Calculated properties

DFT (r2SCAN) run on Eu2S3O12 (space group R-3c, no. 167) finished: net magnetic moment = 0.71 μB/atom
r2SCAN+SOC run on SnSr2Se3 (space group Immm, no. 71) finished: valence spin splitting = 0.00 meV, valence spin splitting coefficient α = 0.00 eV Å, conduction spin splitting = 0.00 meV, conduction spin splitting coefficient α = 0.00 eV Å
r2SCAN+rVV10 run on C8H8O3S (space group P21/c) finished: volume = 9.6 Å³/atom
DFT (r2SCAN) run on ZrCo2Sn2 (space group Pmmn), 119Sn Mössbauer spectrum finished: mean isomer shift against CaSnO3 or SnO2 = 1.59 mm/s